Cu₂(OH)₃Cl (#12); r2SCAN+U; average Bader charge of Cu 1.26 e; average Bader charge of O -1.20 e; average Bader charge of H 0.60 e; average Bader charge of Cl -0.72 e
AlCmO₃ (#167); r2SCAN meta-GGA; valence-band separation Ev1 − Ev2 within the VBM spin channel 0.01 eV
V₃Cr₂Ni (#123); r2SCAN meta-GGA; CIELAB lightness 79; redness (a*) 2; CIELAB b* -5; chroma (C*ab) 5
VCrMn₂ (#123); r2SCAN meta-GGA; density of electronic states at εF 0.31 per eV per atom
SrY3Rh8 (R3m); r2SCAN meta-GGA; CIELAB lightness 83; redness (a*) 7; CIELAB b* 4; chroma (C*ab) 8
CuAuO₂ (#98); HSE06 hybrid DFT; calculated minimum vertical gap between the valence and conduction bands 0.93 eV
Ti₁₀Ge₃Sb₃ (#189); r2SCAN meta-GGA; net magnetic moment μ 0.11 μB/atom
NbMoIr6 (P-6m2); r2SCAN meta-GGA; K0 351 GPa
LaPd₂Zn₁₀ (#69); r2SCAN meta-GGA; intraband plasma frequency 5.03 eV; RMS Fermi velocity 5.94 ×10⁵ m/s; ρ0λ product 12.7 ×10⁻¹⁶ Ω m²; minimum plasma frequency 4.72 eV; maximum Drude plasma frequency 5.34 eV; best-axis ρλ 12.1 ×10⁻¹⁶ Ω m²
SrLaPt₂P₂ (#194); r2SCAN meta-GGA; CIELAB lightness 67; redness (a*) 2; CIELAB b* 6; chroma (C*ab) 6
Ca₃TeS₂ (#71); r2SCAN+rVV10 shifted to the HSE06 gap; long-wavelength refractive index 2.26; electronic dielectric constant 5.12; index of refraction n for 589 nm light 2.38; long-wavelength refractive-index anisotropy 0.014; birefringence at 589 nm 0.029; photon energy at which the direct absorption coefficient reaches 1 μm⁻¹ 2.91 eV
Rb₂CuCdF₆ (#65); r2SCAN+U; average Bader volume of Rb 23.4 Å³; average Bader volume of Cu 8.9 Å³; average Bader volume of Cd 13.5 Å³; average Bader volume of F 14.1 Å³
AuNp(PO₄)₂ (#2); r2SCAN shifted to the HSE06 gap; calculated E_onset − Eg 0.04 eV; photon energy at which the direct absorption coefficient reaches 10 μm⁻¹ 1.48 eV; α_direct at λ = 589 nm 16 per μm; ideal PCE at 0.5 μm absorber thickness (direct transitions only) 31.1 %
B2 RhAl (Pm-3m); r2SCAN meta-GGA; shear modulus μ 117 GPa; Young's modulus E 298 GPa; Poisson's ratio ν 0.27; calculated density 8.17 g/cm^3; modulus of hydrostatic compression 216 GPa; universal anisotropy factor AU 0.01 [experiment: density 8.1 g/cm³ (X-ray)]
Pd₆AgSn (#123); r2SCAN meta-GGA; E_form -0.26 eV/atom
La4Bi2AsS (Imma); r2SCAN+rVV10; S 3p partial density of states at the Fermi level per eV per S atom 0.041